Computed values

Al2 W1 (Fmmm, orthorhombic) by r2SCAN meta-GGA → lattice parameter a 4.558 angstrom, lattice parameter b 4.543 angstrom, cell length c 8.785 angstrom, mass density 8.682 g cm⁻³, average nearest-neighbor distance 2.680 angstrom, average nearest-neighbor distance around Al (CN = 10) 2.756 angstrom
O2 Si1 (P6$_{3}$22, hexagonal), beryllium on the silicon site (Be$_\text{Si}$), 1 of 12 replaced by HSE06 hybrid DFT → lattice parameter a 5.056 angstrom, cell length c 8.564 angstrom, ΔV$_{atom}$/V$_{atom}$ -0.817 %
ordered ZnS$_{0.6}$Se$_{0.4}$ (Imm2, orthorhombic) by r2SCAN meta-GGA → lattice parameter a 3.889 angstrom, lattice parameter b 19.44 angstrom, cell length c 5.491 angstrom, mass density 4.648 g cm⁻³, average nearest-neighbor distance 2.356 angstrom, minimum nearest-neighbour distance 2.335 angstrom
Ge1 La6 S2 Te3 (C2/m, monoclinic), phosphorus on the tellurium site (P$_\text{Te}$) (site 2 of 2), 1 of 9 replaced by r2SCAN meta-GGA → lattice parameter a 7.590 angstrom, lattice parameter b 13.11 angstrom, cell length c 7.766 angstrom, mean distance between the dopant and its 6 nearest neighbours 3.056 angstrom, ΔV$_{atom}$/V$_{atom}$ -1.052 %